Calculated properties

| formula | space group | method | result |
|---|---|---|---|
| LiCm2IrO6 | P21/c | r2SCAN | energy of formation including the spin-orbit interaction -2.462 eV atom⁻¹ |
| Hf4C2SbS | P-6m2 | r2SCAN | N(EF) 0.32 per eV per atom |
| CaOs2O6 | P-31m | r2SCAN | effective mass of electrons in the (001) plane 4.0 m_e; electron effective mass me* along the c direction 3.2 m_e |
| YCoGa3 | Pm-3m | r2SCAN | mean atomic volume 16.6 A^3/atom |
| TlMgTiCl6 | Cc | r²SCAN+U+rVV10 | spin splitting between the valence band edges 0.96 eV; spin splitting between the conduction band edges 0.62 eV |
| Fe5NiSi2 | P-4m2 | r2SCAN | principal component of the electric field gradient at the nickel site 1.40 ×10²¹ V/m²; EFG asymmetry (Ni) 0.00; Ni quadrupolar coupling magnitude 5.47 MHz; highest nuclear quadrupole resonance frequency of nickel 2.73 MHz; principal component of the electric field gradient at the silicon site -0.74 ×10²¹ V/m²; EFG asymmetry (Si) 0.96 |
| C25H25BrO5 | P1 | r²SCAN+rVV10 | principal component of the electric field gradient at the bromine site 73.4 ×10²¹ V/m²; EFG asymmetry (Br) 0.08; Br quadrupolar coupling magnitude 548 MHz; highest nuclear quadrupole resonance frequency of bromine 274 MHz |
| BF3 | P21/c | r²SCAN+rVV10 | elastic stiffness C11 17.9 GPa; elastic stiffness C12 5.1 GPa; elastic stiffness C13 7.9 GPa; elastic stiffness C22 28.1 GPa; elastic stiffness C23 -0.5 GPa; elastic stiffness C33 27.9 GPa |